| Formula | Space group | System | Functional | Remark | Threshold H ion energy for any lasting displacement damage [eV] | Threshold He ion energy for any lasting displacement damage [eV] | Threshold B ion energy for any lasting displacement damage [eV] | Threshold F ion energy for any lasting displacement damage [eV] | Threshold Ar ion energy for any lasting displacement damage [eV] | Threshold As ion energy for any lasting displacement damage [eV] |
|---|---|---|---|---|---|---|---|---|---|---|
| BN | F$\bar{4}$3m, No. 216 | lattice N atom given an initial recoil energy, 184-atom simulation box at 0 K, 4 bonded B neighbours, impulse along [1 0.08 0.09] at 55° to the direction towards one of them, N atom 3.6 Å forward along the recoil axis and 0.5 Å off it | r2SCAN molecular dynamics | not checked against measurements; from the kinematics of one head-on collision with a free atom | 113 | 41.1 | 28.9 | 29.1 | 36.9 | 53.5 |